Rh2Si/Si(100), with interfacial Pt / r2SCAN / interface energy per unit area: 0.16 J/m^2
LaPd3 on Ge(110) / r2SCAN / interface energy per unit area: 0.08 J/m^2
PdGa/H-terminated diamond(111) / r2SCAN / interface energy per unit area: 0.20 J/m^2
MgY on CdSe(0001) / r2SCAN / interface energy per unit area: -2.24 J/m^2
V2AlC/AlGaSb2(001) / r2SCAN / interface energy per unit area: 1.17 J/m^2
Ta2Co/β-Ga2O3(001) / r2SCAN / interface energy per unit area: -0.39 J/m^2
TaPd3/O-terminated diamond(100) / r2SCAN / interface energy per unit area: -0.15 J/m^2
V/InP(110) / r2SCAN / interface energy per unit area: -0.75 J/m^2
VNi3 on ZnS(001) / r2SCAN / interface energy per unit area: 1.22 J/m^2
Zr5Si3/BeTe(001) / r2SCAN / interface energy per unit area: 0.65 J/m^2
IrSn on Ge(001) / r2SCAN / interface energy per unit area: 0.65 J/m^2
Ta3Au on SiGe(110) / r2SCAN / interface energy per unit area: 0.79 J/m^2
YAs/Ge(100) / r2SCAN / interface energy per unit area: 0.65 J/m^2
ScGa2/3C-SiC(110) / r2SCAN / interface energy per unit area: 1.77 J/m^2
ScCo/InP(110) / r2SCAN / interface energy per unit area: -0.75 J/m^2
MoSi2/Si(110), with interfacial Zr / r2SCAN / interface energy per unit area: 1.12 J/m^2
Mo/GaSb(110) / r2SCAN / interface energy per unit area: 0.94 J/m^2
Sb/InGaP2(110) / r2SCAN / interface energy per unit area: 0.59 J/m^2
IrGa/3C-SiC(110) / r2SCAN / interface energy per unit area: 1.70 J/m^2
ScAg on InGaAs2(110) / r2SCAN / interface energy per unit area: -1.08 J/m^2
TaGe2/InGaAs2(001) / r2SCAN / interface energy per unit area: 1.10 J/m^2
YSb/β-Ga2O3(100) / r2SCAN / interface energy per unit area: -1.60 J/m^2
Y5Si3/Si(111), with interfacial As / r2SCAN / interface energy per unit area: -0.21 J/m^2
Zn/GaAs(110) / r2SCAN / interface energy per unit area: 0.69 J/m^2
ScRh/InAlAs2(110) / r2SCAN / interface energy per unit area: 0.35 J/m^2
Ni2Si/ZnTe(001) / r2SCAN / interface energy per unit area: 1.62 J/m^2
Ta5Si3/Si(111), with interfacial Se / r2SCAN / interface energy per unit area: 1.28 J/m^2
V3Ge/InAs(100) / r2SCAN / interface energy per unit area: 0.99 J/m^2
TiCu2Al/3C-SiC(100) / r2SCAN / interface energy per unit area: 1.68 J/m^2
AgZn/CdZnTe2(110) / r2SCAN / interface energy per unit area: 0.67 J/m^2
TiSi2 on 3C-SiC(001) / r2SCAN / interface energy per unit area: 2.31 J/m^2
NbC/ZnO(000-1) / r2SCAN / interface energy per unit area: -1.42 J/m^2